DFT results

HSE06 predicts that GaAs has a calculated bandgap energy of 1.36 eV. When it is measured, the band gap is 1.42 eV (sphalerite, 298 K).
an optimally tuned hybrid with spin-orbit coupling gives InP a calculated bandgap energy of 1.58 eV. In experiments on it, the band gap is 1.35 eV (300 K).
r²SCAN gives Mg26ZnO27 in Fm-3m, cubic a calculated bandgap energy of 5.33 eV.